First-principles data

We ran r2SCAN+rVV10 on Tl3YSc2Se6 in C2/m and found that its avg. Bader vol. (Tl) is 29.4 Å3, its avg. Bader vol. (Y) is 15.1 Å3, its avg. Bader vol. (Sc) is 11.0 Å3 and its avg. Bader vol. (Se) is 32.3 Å3.
When SrAg4Sn in F-43m is calculated with r²SCAN, the avg. Bader vol. (Sr) is 18.1 Å3, the avg. Bader vol. (Ag) is 20.4 Å3 and the avg. Bader vol. (Sn) is 29.3 Å3.
We ran r2SCAN+rVV10 on Ag2InSnTe4 in I-42m and found that its avg. Bader vol. (Ag) is 25.7 Å3, its avg. Bader vol. (In) is 25.4 Å3, its avg. Bader vol. (Sn) is 30.1 Å3 and its avg. Bader vol. (Te) is 42.2 Å3.
We ran r²SCAN on YbOs2Si2 in I4/mmm and found that its avg. Bader vol. (Yb) is 14.8 Å3, its avg. Bader vol. (Os) is 21.9 Å3 and its avg. Bader vol. (Si) is 12.3 Å3.
We ran r²SCAN on ScGa2Ge in P4/mmm and found that its avg. Bader vol. (Sc) is 11.2 Å3, its avg. Bader vol. (Ga) is 18.4 Å3 and its avg. Bader vol. (Ge) is 21.4 Å3.
When ScPtAl4 in Cmcm is calculated with r²SCAN, the avg. Bader vol. (Sc) is 12.4 Å3, the avg. Bader vol. (Pt) is 35.6 Å3 and the avg. Bader vol. (Al) is 14.1 Å3.
When HfZrTiNi2Pd2As4 in Pm is calculated with r²SCAN, the avg. Bader vol. (Hf) is 13.4 Å3, the avg. Bader vol. (Zr) is 13.5 Å3, the avg. Bader vol. (Ti) is 10.6 Å3, the avg. Bader vol. (Ni) is 12.5 Å3, the avg. Bader vol. (Pd) is 18.2 Å3 and the avg. Bader vol. (As) is 20.6 Å3.
We ran r²SCAN on Sc5Pd2Pt in I4/mcm and found that its avg. Bader vol. (Sc) is 12.9 Å3, its avg. Bader vol. (Pd) is 28.1 Å3 and its avg. Bader vol. (Pt) is 39.4 Å3.
When Co13Ga9 in C2/m is calculated with r²SCAN, the avg. Bader vol. (Co) is 11.9 Å3 and the avg. Bader vol. (Ga) is 12.6 Å3.
We ran r²SCAN on La5AuSi2 in I4/mcm and found that its avg. Bader vol. (La) is 27.2 Å3, its avg. Bader vol. (Au) is 38.5 Å3 and its avg. Bader vol. (Si) is 28.6 Å3.
When C12H8ClFN4O7 in P-1 is calculated with r2SCAN+rVV10, the avg. Bader vol. (C) is 9.4 Å3, the avg. Bader vol. (H) is 4.4 Å3, the avg. Bader vol. (O) is 15.4 Å3, the avg. Bader vol. (N) is 8.4 Å3, the avg. Bader vol. (Cl) is 30.8 Å3 and the avg. Bader vol. (F) is 14.6 Å3.
We ran r²SCAN on MgGa8Al2 in P-1 and found that its avg. Bader vol. (Mg) is 6.6 Å3, its avg. Bader vol. (Ga) is 19.8 Å3 and its avg. Bader vol. (Al) is 14.0 Å3.
When Sr2NiPt4Ge3 in P-4m2 is calculated with r²SCAN, the avg. Bader vol. (Sr) is 17.3 Å3, the avg. Bader vol. (Ni) is 13.7 Å3, the avg. Bader vol. (Pt) is 23.8 Å3 and the avg. Bader vol. (Ge) is 16.1 Å3.
We ran r2SCAN+rVV10 on RbEuS2 in R-3m and found that its avg. Bader vol. (Rb) is 27.9 Å3, its avg. Bader vol. (Eu) is 18.1 Å3 and its avg. Bader vol. (S) is 34.0 Å3.
When RhPdCuAl in F-43m is calculated with r²SCAN, the avg. Bader vol. (Rh) is 18.7 Å3, the avg. Bader vol. (Pd) is 17.7 Å3, the avg. Bader vol. (Cu) is 10.6 Å3 and the avg. Bader vol. (Al) is 5.8 Å3.
We ran r2SCAN+rVV10 on Rb3Tb2DyTe6 in C2/m and found that its avg. Bader vol. (Rb) is 29.6 Å3, its avg. Bader vol. (Tb) is 18.5 Å3, its avg. Bader vol. (Dy) is 18.1 Å3 and its avg. Bader vol. (Te) is 49.6 Å3.
We ran r2SCAN+rVV10 on AgPbMgCl5 in C2/c and found that its avg. Bader vol. (Ag) is 20.9 Å3, its avg. Bader vol. (Pb) is 25.7 Å3, its avg. Bader vol. (Mg) is 5.5 Å3 and its avg. Bader vol. (Cl) is 29.9 Å3.
We ran r2SCAN+rVV10 on C11H19ClNNbOSi in P-1 and found that its avg. Bader vol. (Cl) is 34.5 Å3.
When CaRhGa4 in Cmcm is calculated with r²SCAN, the avg. Bader vol. (Ca) is 13.4 Å3, the avg. Bader vol. (Rh) is 20.7 Å3 and the avg. Bader vol. (Ga) is 18.6 Å3.
When Pd6GeAs2 in P-62m is calculated with r²SCAN, the avg. Bader vol. (Pd) is 15.9 Å3, the avg. Bader vol. (Ge) is 12.2 Å3 and the avg. Bader vol. (As) is 15.4 Å3.
We ran r²SCAN on Zr4RhSi in P4/mcc and found that its avg. Bader vol. (Zr) is 18.3 Å3, its avg. Bader vol. (Rh) is 22.4 Å3 and its avg. Bader vol. (Si) is 22.1 Å3.
We ran r²SCAN on Ca2As2O7 (calcium pyroarsenate) in P-1 and found that its avg. Bader vol. (Ca) is 11.9 Å3, its avg. Bader vol. (As) is 7.4 Å3 and its avg. Bader vol. (O) is 14.9 Å3.
When ZrRh6Zn5 in Cmmm is calculated with r²SCAN, the avg. Bader vol. (Zr) is 11.6 Å3, the avg. Bader vol. (Rh) is 16.9 Å3 and the avg. Bader vol. (Zn) is 10.9 Å3.
We ran r²SCAN on V5P2N in Pbam and found that its avg. Bader vol. (V) is 9.7 Å3, its avg. Bader vol. (P) is 16.6 Å3 and its avg. Bader vol. (N) is 9.9 Å3.